Computed values

At the r2SCAN with spin–orbit coupling level, holes in LaYZn2As2O2 in No. 99 (remark: The undoped crystal's own electrons and holes change the coefficient by 10 μV/K or more up to 10¹⁸ per cm³ at 900 K, and the second set's often at heavier doping and lower temperature too. Those values hang on the gap, and on giving electrons and holes the same relaxation time. r2SCAN usually makes a gap too narrow. HSE06 gives these bands a gap of 1.48 eV) shows a Seebeck coefficient at 600 K (doping 1e+18 per cm³) of 617 μV/K, a Seebeck coefficient at 600 K (doping 1e+19 per cm³) of 421 μV/K, a Seebeck coefficient at 600 K (doping 1e+20 per cm³) of 240 μV/K and a Seebeck coefficient at 600 K (doping 1e+21 per cm³) of 89 μV/K.

At the DFT (r2SCAN) level, Ca6HfS8 in Fm-3m (at 300 K) shows a median free path (heat carriers) of 26 nm, a median speed (heat carriers) of 2.7 km/s and a median lifetime (heat carriers) of 11 ps.

According to r2SCAN+rVV10, cesium silver chloride (CsAgCl2) in No. 63 has a rms displacement at 298 K (Cs, a) of 0.150 Å, a rms displacement at 298 K (Cs, b) of 0.168 Å, a rms displacement at 298 K (Cs, c) of 0.167 Å, a rms displacement at 298 K (Ag, a) of 0.204 Å, a rms displacement at 298 K (Ag, b) of 0.158 Å and a rms displacement at 298 K (Ag, c) of 0.182 Å.

According to r2SCAN with spin–orbit coupling, electrons in CaGeO3 in C2/c has a Seebeck coefficient at 900 K (doping 1e+18 per cm³) of -534 μV/K, a Seebeck coefficient at 900 K (doping 1e+19 per cm³) of -337 μV/K and a Seebeck coefficient at 900 K (doping 1e+20 per cm³) of -156 μV/K.

According to r2SCAN and r2SCAN+rVV10, tungsten molybdenum sulfide (WMo2S6) in No. 187 has an electronic permittivity of 10.8, an ionic permittivity of 0.06, a refractive index of 3.29, a birefringence of 1.484, a reflectance below the gap of 0.285 and an electronic polarisability of 30.7 Å³ per formula unit.

At the r2SCAN+rVV10 level, CdI2-type HfTe2 shows a mean phonon frequency (Hf) of 93 cm-1 and a mean phonon frequency (Te) of 111 cm-1.

According to DFT (r2SCAN), Sr2LaSbO6 in No. 14 has a rms displacement at 298 K (Sr, a) of 0.091 Å, a rms displacement at 298 K (Sr, b) of 0.088 Å, a rms displacement at 298 K (Sr, c) of 0.092 Å, a rms displacement at 298 K (La, a) of 0.073 Å, a rms displacement at 298 K (La, b) of 0.070 Å and a rms displacement at 298 K (La, c) of 0.075 Å.

At the r2SCAN+U and HSE06 level, titanium vanadium oxide (TiV2O6) in No. 8 shows an elastic constant (C44) of 80.3 GPa, an elastic constant (C55) of 95.7 GPa, an elastic constant (C66) of 52.5 GPa, an elastic constant (C15) of -31.7 GPa, an elastic constant (C25) of -36.9 GPa and an elastic constant (C35) of -53.4 GPa.

At the DFT (r2SCAN) level, TiGeO4 in Cmmm (at 600 K) shows a median speed (heat carriers along the worst direction) of 3.3 km/s and a median lifetime (heat carriers along the worst direction) of 2.3 ps.

According to r2SCAN+U, Mn2CrO5 in P2/c (remark: without LO-TO splitting) has a highest zone-center phonon of 672 cm⁻¹.

According to HSE06 with spin–orbit coupling, electrons in CaInF5 in C2/c has a highest power factor over relaxation time (300 K) of 3.3 ×10¹⁰ W/(m K² s), a highest power factor over relaxation time (600 K) of 9.1 ×10¹⁰ W/(m K² s) and a highest power factor over relaxation time (900 K) of 16 ×10¹⁰ W/(m K² s).

According to DFT (r2SCAN), Ba2UO2(PO4)2 in No. 2 (T/K = 300) has a median speed (heat carriers along the best direction) of 1.7 km/s and a median lifetime (heat carriers along the best direction) of 7.4 ps.

According to r2SCAN+U, strontium cobalt vanadium oxide (SrCo2V2O8) in No. 110 (T/K = 600) has a lattice thermal conductivity (a) of 1.2 W/(m K), a lattice thermal conductivity (b) of 1.2 W/(m K) and a lattice thermal conductivity (c) of 1.4 W/(m K).

According to HSE06 with spin–orbit coupling, negative charge carriers (e⁻) in ilmenite-type TiSnO3 has a Seebeck coefficient at 600 K (doping 1e+18 per cm³) of -787 μV/K, a Seebeck coefficient at 600 K (doping 1e+19 per cm³) of -589 μV/K, a Seebeck coefficient at 600 K (doping 1e+20 per cm³) of -390 μV/K and a Seebeck coefficient at 600 K (doping 1e+21 per cm³) of -190 μV/K.

At the DFT (r2SCAN) level, SrAl2S4 in Fddd shows a volume of 23.5 Å³ per atom.

According to DFT (r2SCAN), copper cadmium gallium sulfide (CuCdGaS3) in No. 8 (T/K = 600) has a cubic forces at classical thermal displacements percent of harmonic of 29, a four phonon percent of heat carrying phonons scattering of 29 and a tunnelling percent of conductivity of 6.

According to r2SCAN with spin–orbit coupling, holes in NASICON-type MgTi4(PO4)6 has a highest power factor over relaxation time (300 K) of 7.4 ×10¹⁰ W/(m K² s), a highest power factor over relaxation time (600 K) of 11 ×10¹⁰ W/(m K² s) and a highest power factor over relaxation time (900 K) of 11 ×10¹⁰ W/(m K² s).

At the r2SCAN+U level, SrBiMnFeO6 in No. 146 (T/K = 300) shows a lattice thermal conductivity (a) of 2.7 W/(m K), a lattice thermal conductivity (b) of 2.7 W/(m K) and a lattice thermal conductivity (c) of 2.8 W/(m K).

According to DFT (r2SCAN), BaAgB9O15 in No. 161 (remark: without LO-TO splitting) has a highest zone-center phonon of 1523 cm⁻¹.

According to DFT (r2SCAN), the Mn-Pt compound Mn3Pt in No. 115 (T/K = 600) has a median free path (heat carriers) of 5.4 nm, a median speed (heat carriers) of 2.1 km/s and a median lifetime (heat carriers) of 2.7 ps.

At the hybrid DFT (HSE06) level, sulvanite Cu3NbS4 shows an electronic permittivity of 5.49, a refractive index of 2.34, a birefringence of 0.000, a reflectance below the gap of 0.161 and an electronic polarisability of 23.6 Å³ per formula unit.

At the DFT (r2SCAN) level, orthorhombic perovskite SmScO3 (T/K = 300) shows a frequency below which heat is carried in 100 nm grains (50%) of 70 cm-1 and a frequency below which heat is carried in 100 nm grains (90%) of 302 cm-1.

According to DFT (r2SCAN), Cd2SeS in No. 156 (remark: signs depend on the cell's orientation) has a second-harmonic coefficient (d33) of -21.9 pm/V, a second-harmonic coefficient (d31) of 7.63 pm/V and a second-harmonic coefficient (d22) of -3.54 pm/V.

According to r2SCAN+rVV10, (O2)PdF5 in No. 1 has a formation energy of -0.91 eV per atom.